Computed values

Calculations on the reaction Si2H6(g) → SiH3* + SiH3* (dissociative adsorption) at the two atoms of one dimer (bare Si and bare Si) on Si(001)-2×1 with H background coverage around the reaction site and one C surface atom at the nearest like site not bonded to that site (slab model with a 2.36 nm² lateral cell) with transition-state theory on HSE06-D3(BJ)//r²SCAN+rVV10 with a ωB97M-V cluster correction (remark: r2SCAN+rVV10 missed its lab check on barriers) yield a log10 of the rate in s⁻¹ per unoccupied site for gas-phase reactant at 1 Torr crossing the barrier at 400 °C of 1.7, a log10 of the rate in s⁻¹ per unoccupied site for gas-phase reactant at 1 Torr crossing the barrier at 600 °C of 1.7, a log10 of the rate in s⁻¹ per unoccupied site for gas-phase reactant at 1 Torr crossing the barrier at 800 °C of 1.8, a log10 of the rate in s⁻¹ per unoccupied site for gas-phase reactant at 1 Torr crossing the barrier at 1000 °C of 1.8, a log10 of the surface reaction rate constant in s⁻¹, starting from the adsorbed state, at 400 °C of 9.1 and a log10 of the surface reaction rate constant in s⁻¹, starting from the adsorbed state, at 600 °C of 9.8.
With transition-state theory on RPBE//r²SCAN+rVV10, we obtain for the ligand transfer F* + SiCl4 → Cl* + SiFCl3, which hands Cl to the added Al atom (originally bonded to 5 F) on α-AlF3 (01-12) surface with one additional AlF3 unit on it (periodic surface cell, 1.92 nm² in area) (remark: r2SCAN+rVV10 missed its lab check on barriers; a higher saddle may lie on the way; the barrier may be largely the molecule's release from another site; the products lie above the transition state) a base-10 logarithm of the forward rate per unoccupied site in s⁻¹, from the gas at 1 Torr, 150 °C of -20.5, a base-10 logarithm of the forward rate per unoccupied site in s⁻¹, from the gas at 1 Torr, 250 °C of -16.3 and a base-10 logarithm of the forward rate per unoccupied site in s⁻¹, from the gas at 1 Torr, 350 °C of -13.4.
Calculations on the ligand transfer F* + SiCl2(CH3)2 → Cl* + SiFCl(CH3)2, which hands Cl to a top Si atom (originally bonded to 3 O and 1 F) on α-cristobalite SiO2(101) with 4.9 F per nm² (1.63 nm² cell) with transition-state theory on ωB97M-V//r²SCAN+rVV10 (remark: r2SCAN+rVV10 missed its lab check on barriers) yield a base-10 logarithm of the forward rate per unoccupied site in s⁻¹, from the gas at 1 Torr, 150 °C of -17.8, a base-10 logarithm of the forward rate per unoccupied site in s⁻¹, from the gas at 1 Torr, 250 °C of -14.3, a base-10 logarithm of the forward rate per unoccupied site in s⁻¹, from the gas at 1 Torr, 350 °C of -11.8, a log10 of the surface reaction rate constant in s⁻¹ at 150 °C, from the adsorbed state of -10.8, a log10 of the surface reaction rate constant in s⁻¹ at 250 °C, from the adsorbed state of -6.5 and a log10 of the surface reaction rate constant in s⁻¹ at 350 °C, from the adsorbed state of -3.6.
With transition-state theory on r²SCAN+rVV10, we obtain for the ligand transfer F* + AlCl(CH3)2 → Cl* + AlF(CH3)2, which hands Cl to a top Zr atom (originally bonded to 5 F and 3 O) on m-ZrO2(-111) fluorinated to 18.0 F per nm² (periodic surface cell, 1.33 nm² in area) (remark: this method missed its lab check on barriers; a higher saddle may lie on the way; the barrier may be largely the molecule's release from another site; the products lie above the transition state; the starting site has a lower form; the surface is metastable, as it has a lower form) a base-10 logarithm of the forward rate per unoccupied site in s⁻¹, from the gas at 1 Torr, 350 °C of 4.4, a log10 of the surface reaction rate constant in s⁻¹ at 150 °C, from the adsorbed state of 3.7, a log10 of the surface reaction rate constant in s⁻¹ at 250 °C, from the adsorbed state of 5.4 and a log10 of the surface reaction rate constant in s⁻¹ at 350 °C, from the adsorbed state of 6.7.
With transition-state theory on r²SCAN+rVV10, we obtain for the reaction SiHCl3(g) → SiHCl2* + Cl* (dissociative adsorption) at two neighbouring top atoms (bare Si and bare Si) on H-terminated Si(111) except at the reaction site (slab model with a 1.15 nm² lateral cell) (remark: this method missed its lab check on barriers) a log10 of the rate in s⁻¹ per unoccupied site for gas-phase reactant at 1 Torr crossing the barrier at 400 °C of 0.8, a log10 of the rate in s⁻¹ per unoccupied site for gas-phase reactant at 1 Torr crossing the barrier at 600 °C of 1.0, a log10 of the rate in s⁻¹ per unoccupied site for gas-phase reactant at 1 Torr crossing the barrier at 800 °C of 1.2, a log10 of the rate in s⁻¹ per unoccupied site for gas-phase reactant at 1 Torr crossing the barrier at 1000 °C of 1.3, a log10 of the surface reaction rate constant in s⁻¹, starting from the adsorbed state, at 400 °C of 9.6 and a log10 of the surface reaction rate constant in s⁻¹, starting from the adsorbed state, at 600 °C of 10.1.
Calculations on the reaction AsH3(g) → AsH2* + H* (dissociative adsorption) at the two atoms of one dimer (bare Si and bare Si) on clean Si(001)-2×1, with one Ge atom in the nearest like top site that isn't bonded to the site (2.36 nm² cell) with transition-state theory on RPBE//r²SCAN+rVV10 (remark: r2SCAN+rVV10 missed its lab check on barriers) yield a log10 of the rate in s⁻¹ per unoccupied site for gas-phase reactant at 1 Torr crossing the barrier at 400 °C of 1.0, a log10 of the rate in s⁻¹ per unoccupied site for gas-phase reactant at 1 Torr crossing the barrier at 600 °C of 1.4, a log10 of the rate in s⁻¹ per unoccupied site for gas-phase reactant at 1 Torr crossing the barrier at 800 °C of 1.6, a log10 of the rate in s⁻¹ per unoccupied site for gas-phase reactant at 1 Torr crossing the barrier at 1000 °C of 1.9, a log10 of the surface reaction rate constant in s⁻¹, starting from the adsorbed state, at 400 °C of 9.1 and a log10 of the surface reaction rate constant in s⁻¹, starting from the adsorbed state, at 600 °C of 9.9.
Calculations on the ligand transfer Cl* + Al(CH3)3 → CH3* + AlCl(CH3)2, which hands CH3 to a top Zn atom (originally bonded to 4 Cl) on (100) facet of δ-ZnCl2 (periodic surface cell, 1.82 nm² in area) with transition-state theory on r²SCAN+rVV10 (remark: this method missed its lab check on barriers; the products lie above the transition state) yield a base-10 logarithm of the forward rate per unoccupied site in s⁻¹, from the gas at 1 Torr, 150 °C of -0.8, a base-10 logarithm of the forward rate per unoccupied site in s⁻¹, from the gas at 1 Torr, 250 °C of -0.8, a base-10 logarithm of the forward rate per unoccupied site in s⁻¹, from the gas at 1 Torr, 350 °C of -0.7, a log10 of the surface reaction rate constant in s⁻¹ at 150 °C, from the adsorbed state of 6.2, a log10 of the surface reaction rate constant in s⁻¹ at 250 °C, from the adsorbed state of 7.1 and a log10 of the surface reaction rate constant in s⁻¹ at 350 °C, from the adsorbed state of 7.8.
Calculations on the ligand transfer F* + SiCl3(CH3) → Cl* + SiFCl2(CH3), which hands Cl to a top Zn atom (originally bonded to 4 F and 1 O) on fluorinated hexagonal wurtzite (P6_3mc) ZnO(10-10) with 11.9 F/nm² (periodic surface cell, 1.34 nm² in area) with transition-state theory on HSE06-D3(BJ)//r²SCAN+rVV10 (remark: r2SCAN+rVV10 missed its lab check on barriers; the surface is metastable, as it has a lower form) yield a base-10 logarithm of the forward rate per unoccupied site in s⁻¹, from the gas at 1 Torr, 150 °C of -0.4, a base-10 logarithm of the forward rate per unoccupied site in s⁻¹, from the gas at 1 Torr, 250 °C of -0.3, a base-10 logarithm of the forward rate per unoccupied site in s⁻¹, from the gas at 1 Torr, 350 °C of -0.1, a log10 of the surface reaction rate constant in s⁻¹ at 150 °C, from the adsorbed state of 4.4, a log10 of the surface reaction rate constant in s⁻¹ at 250 °C, from the adsorbed state of 5.8 and a log10 of the surface reaction rate constant in s⁻¹ at 350 °C, from the adsorbed state of 6.7.
Calculations on the etch step CH2F2(g) → CH2F (on 1 O) + F (on 2 Zn) (CH2F2 breaking its C-F bond) on amorphous InGaZnO4 (bare surface) (simulation box with 1.16 nm² in-plane area) with transition-state theory on HSE06-D3(BJ)//r²SCAN+rVV10 (remark: not checked against measurements; one patch of a glass that a learned potential made) yield a log10 of the forward rate per vacant site (s⁻¹) from the gas at a reactant partial pressure of 1 Torr and 250 °C of -7.5, a log10 of the forward rate per vacant site (s⁻¹) from the gas at a reactant partial pressure of 1 Torr and 600 °C of -3.6, a log10 k (k in s⁻¹, reaction from the adsorbed state, 25 °C) of -14.7, a log10 k (k in s⁻¹, reaction from the adsorbed state, 250 °C) of -2.9 and a log10 k (k in s⁻¹, reaction from the adsorbed state, 600 °C) of 3.3.
With transition-state theory on HSE06-D3(BJ)//r²SCAN+rVV10, we obtain for the reaction SiH2Cl2(g) → SiH2Cl* + Cl* (dissociative adsorption) at the two atoms of one dimer (bare Ge and bare Ge) on otherwise H-covered Ge(001)-2×1 (2.56 nm² cell) (remark: r2SCAN+rVV10 missed its lab check on barriers) a log10 of the rate in s⁻¹ per unoccupied site for gas-phase reactant at 1 Torr crossing the barrier at 300 °C of 2.4, a log10 of the rate in s⁻¹ per unoccupied site for gas-phase reactant at 1 Torr crossing the barrier at 400 °C of 2.2, a log10 of the rate in s⁻¹ per unoccupied site for gas-phase reactant at 1 Torr crossing the barrier at 500 °C of 2.1, a log10 of the surface reaction rate constant in s⁻¹, starting from the adsorbed state, at 300 °C of 8.4, a log10 of the surface reaction rate constant in s⁻¹, starting from the adsorbed state, at 400 °C of 8.9 and a log10 of the surface reaction rate constant in s⁻¹, starting from the adsorbed state, at 500 °C of 9.3.
With transition-state theory on ωB97M-V//r²SCAN+rVV10, we obtain for the ligand transfer F* + HCl → Cl* + HF, which hands Cl to a top Zr atom (originally bonded to 6 F) on β-phase ZrF4(100) (periodic surface cell, 1.54 nm² in area) (remark: r2SCAN+rVV10 missed its lab check on barriers; a barrierless path may exist; the products lie above the transition state) a base-10 logarithm of the forward rate per unoccupied site in s⁻¹, from the gas at 1 Torr, 150 °C of 1.2, a base-10 logarithm of the forward rate per unoccupied site in s⁻¹, from the gas at 1 Torr, 250 °C of 1.4, a base-10 logarithm of the forward rate per unoccupied site in s⁻¹, from the gas at 1 Torr, 350 °C of 1.6, a log10 of the surface reaction rate constant in s⁻¹ at 150 °C, from the adsorbed state of 5.2, a log10 of the surface reaction rate constant in s⁻¹ at 250 °C, from the adsorbed state of 6.7 and a log10 of the surface reaction rate constant in s⁻¹ at 350 °C, from the adsorbed state of 7.6.
With transition-state theory on ωB97M-V//r²SCAN+rVV10 with a CCSD(T) cluster correction, we obtain for the reaction PH3(g) + H* → PH2* + H2(g) (exchange with a surface group; the two bonds swap partners) at a surface Si atom on H-passivated Si0.75Ge0.25(001)-(2×1) strained to the Si lattice constant (−1.0%) (slab model with a 2.36 nm² lateral cell) (remark: not checked against measurements; one random arrangement of the alloy) a log10 of the rate in s⁻¹ per unoccupied site for gas-phase reactant at 1 Torr crossing the barrier at 400 °C of -14.0, a log10 of the rate in s⁻¹ per unoccupied site for gas-phase reactant at 1 Torr crossing the barrier at 600 °C of -10.1, a log10 of the rate in s⁻¹ per unoccupied site for gas-phase reactant at 1 Torr crossing the barrier at 800 °C of -7.5, a log10 of the rate in s⁻¹ per unoccupied site for gas-phase reactant at 1 Torr crossing the barrier at 1000 °C of -5.8, a log10 of the surface reaction rate constant in s⁻¹, starting from the adsorbed state, at 400 °C of -6.3 and a log10 of the surface reaction rate constant in s⁻¹, starting from the adsorbed state, at 600 °C of -2.1.